DFT results

compound & space group & system & method & remark & result \\
\hline
alpha-quartz silica & - & (S_O–Na_i) defect complex, charge -1, atom: Na with 7 O at 2.29 to 2.96 Å, 1 S at 2.54 Å and 2 Si at 2.94 to 2.96 Å, part of the defect & r²SCAN & - & Bader charge of Na (ground state) 0.87 e \\
amorphous InGaZnO4 (a-InGaZnO4) & - & In atom (neighbours O at 2.11, 2.11, 2.12 and 2.17 Å; nearest metal Zn at 3.06 Å; 2.14 Å from the defect) at an O vacancy (charge +1; the missing O was bonded to 2 In, 1 Ga and 1 Zn; nearest metals In at 2.1 Å, In at 2.2 Å, Ga at 2.4 Å, Zn at 2.5 Å and In at 3.2 Å) & LAK on r2SCAN geometries & a learned potential made the glass; this form is never the stable one in HSE06 & net s spin on the atom (in its PAW sphere) 0.045 electrons; net p spin on the atom (in its PAW sphere) 0.038 electrons; net d spin on the atom (in its PAW sphere) 0.010 electrons \\
clean (0001) facet of Ru & - & reaction butanal → C4H7O* + H* (by C-H scission), 1.01 nm² supercell & rev-vdW-DF2//r2SCAN+rVV10 & not checked against measurements & reaction energy (from the separated reactants to the adsorbed products, with the surface annealed) -1.88 eV \\
hafnium oxide & Pca21 & K_i center & r2SCAN with HSE06 band edges & the carriers may be the host's own; a lower state may be missing; a further charge may be stable & highest stable charge 1 e; lowest stable charge 0.00 e \\